Computed values

[DFT (r2SCAN)] NbCoAl (Amm2): density of states within about 0.4 eV of the Fermi energy = 0.882 states/eV per atom
[r²SCAN+rVV10] NbMo₅Ir₂ (P4̄m2), Fe_Mo (site 1 of 2), on 1 of 20 sublattice sites: density of states within about 0.4 eV of the Fermi energy = 0.950 states/eV per atom, near-EF spin polarization = -3.07 %, net magnetic moment of the simulation cell (spin only) = 2.763 Bohr magnetons, highest spin moment of any atom = 2.968 Bohr magnetons
[hybrid DFT (HSE06)] FeB-type TiSi (Pnma), Ag substituting for Ti, 1 in 16: density of states within about 0.4 eV of the Fermi energy = 0.311 states/eV per atom
[DFT (PBEsol)] CaNiCu₄ (P6̄m2): density of states within about 0.4 eV of the Fermi energy = 0.374 states/eV per atom
[DFT (r2SCAN)] La₂Pd₃Pt₉Sb₂ (I4/mmm): density of states within about 0.4 eV of the Fermi energy = 0.352 states/eV per atom, energy relative to the composition-weighted average of LaPd₆Sb and LaPt₆Sb in their P4/mmm forms = -27.28 meV/atom
[BEEF-vdW] 1T-TaS2 (P-3m1): density of states within about 0.4 eV of the Fermi energy = 0.479 states/eV per atom
[DFT (r2SCAN)] MgV₄O₁₀ (Amm2): density of states within about 0.4 eV of the Fermi energy = 0.191 states/eV per atom, near-EF spin polarization = 94.65 %, highest spin moment of any atom = 0.663 Bohr magnetons
[DFT (r2SCAN)] PtGe₂ (platinum digermanide) (Pnnm), (110) slab, thickness t = 8.5 Å: density of states within about 0.4 eV of the Fermi energy = 0.336 states/eV per atom
[DFT (r2SCAN)] Rh₄Sn₃As (Pm): density of states within about 0.4 eV of the Fermi energy = 0.416 states/eV per atom
[MS-B86bl] WC-type MoN (P-6m2): density of states within about 0.4 eV of the Fermi energy = 0.555 states/eV per atom
[hybrid DFT (HSE06)] Re3P4 (P-1): density of states within about 0.4 eV of the Fermi energy = 0.296 states/eV per atom
[r²SCAN+SOC] Sc₄MoAl₃ (I4/mmm), neutral V_Al (8-fold site), 32-atom simulation cell: density of states within about 0.4 eV of the Fermi energy = 0.609 states/eV per atom
[DFT (r2SCAN)] NbRu2Al (Fm-3m), Ag substituting for Al, 25% Ag: density of states within about 0.4 eV of the Fermi energy = 0.516 states/eV per atom
[hybrid DFT (HSE06)] Pt₂Te₃ (R3̄c), neutral V_Te, 30-atom simulation cell: density of states within about 0.4 eV of the Fermi energy = 0.396 states/eV per atom
[DFT (PBEsol)] antiperovskite La3InN (Pm-3m), C substituting for N, 25% C: density of states within about 0.4 eV of the Fermi energy = 0.602 states/eV per atom
[DFT (PBEsol)] V3Mo5N8 (P-6m2), In substituting for Mo (site 1 of 3), 6.67% In: density of states within about 0.4 eV of the Fermi energy = 0.416 states/eV per atom
[SOGGA] ScAu₄Zn₂Al (R3̄m): density of states within about 0.4 eV of the Fermi energy = 0.378 states/eV per atom
[DFT (r2SCAN)] YLu2Sc3Pd6 (Immm): density of states within about 0.4 eV of the Fermi energy = 0.599 states/eV per atom, ω_max(Γ) of the simulation cell = 220.3 1/cm, energy relative to the composition-weighted average of YScPd₂ and LuScPd₂ in their Fm3̄m forms = 0.531 meV/atom
[vdW-DF] Ba₃Mg₂In₇ (C2/m), neutral V_In (6-fold site), 36-atom simulation cell: density of states within about 0.4 eV of the Fermi energy = 0.488 states/eV per atom
[DFT (r2SCAN)] CaAg₁₁Zn (P1̄), neutral V_Ag (next to 9 Ag, 2 Ca and 1 Zn), 26-atom simulation cell: density of states within about 0.4 eV of the Fermi energy = 0.302 states/eV per atom
[r²SCAN+rVV10] Mn₃Co₂IrSi₆ (C2/m): density of states within about 0.4 eV of the Fermi energy = 0.295 states/eV per atom
[optPBE-vdW] Au₄Ga₃Sb₃ (P3m1), Zn_Au (site 3 of 4), on 1 of 12 sublattice sites: density of states within about 0.4 eV of the Fermi energy = 0.374 states/eV per atom
[DFT (LDA)] Sb4SeTe5 (Imm2), neutral Se-on-Te antisite (site 4 of 5), 30-atom cell (remark: doubtful: the cells may differ in a second way, such as a distortion that only some of them made, so their differences needn't come from the stated change): density of states within about 0.4 eV of the Fermi energy = 0.542 states/eV per atom
[DFT (r2SCAN)] Eu₂ZnIn₃ (Cm): density of states within about 0.4 eV of the Fermi energy = 1.920 states/eV per atom, near-EF spin polarization = 82.65 %, highest spin moment of any atom = 6.926 Bohr magnetons, energy relative to the composition-weighted average of EuIn₂ and EuZn₂ in their Imma forms = -19.90 meV/atom